DFT results

| Crystal | Space group | Case | Functional | Magnetic moment per atom [μB per atom] |
|---|---|---|---|---|
| MnCuSe₂ | P4̄m2, #115 | - | HSE | 1.00 |
| PrIrPt | Imma, #74 | -1% uniaxial strain along [100] | MVS | 0.75 |